First-principles data

## tetragonal Hf3 In6 Mg2 Zr1 in I4mm
r2SCAN+D3(BJ)-ATM results
formation energy: -0.2 eV/atom

## monoclinic I4 In1 Na1 Rb2 in P2/m
r2SCAN meta-GGA results
lattice constant a: 8.665 Å
lattice constant b: 4.985 Å
lattice constant c: 8.712 Å
density: 3.813 g/cm³
mean distance to the nearest neighbour: 3.451 Å
β of the conventional cell: 109.2 °

## RbFeO6Cl in P312
HSE06+BSE results
binding energy of the lowest direct exciton: 1.773 eV
energy of the lowest bright exciton: 2.458 eV

## tetragonal Au1 Ba1 Pt1 Zn2 in I4mm
r2SCAN+SOC results
volume: 22 Å³/atom

## PtNiCuAl3 in P3m1, -2.4% uniaxial strain along [1-100]
DFT (PBEsol) results
electron-phonon coupling constant λ: 0.365
electrons' mean free path at 300 K: 14.33 nm

## orthorhombic Cd1 Mg3 O4 in Pmmm
LDA (VWN) results
calculated smallest direct gap: 2.682 eV

## tetragonal Cu1 K4 O2 Rb1 S1 in P4/mmm
HSE06 hybrid DFT results
calculated band gap: 2.7 eV

## SiGe in R3, at 5 GPa
r2SCAN meta-GGA results
lattice constant a: 9.425 Å
lattice constant c: 5.773 Å
density: 4.519 g/cm³
mean distance to the nearest neighbour: 2.353 Å
shortest distance from Ge to its first shell of neighbours: 2.351 Å
longest distance from Ge to its first shell of neighbours: 2.436 Å